DFT results

VPd<sub>2</sub>Au (Pmmm) by r²SCAN -> absolute local spin moment on V including SOC 1.85 Bohr magnetons